With DFT (r2SCAN), we obtain for GaAlBaSe4 in No. 40 a static dielectric constant of 9.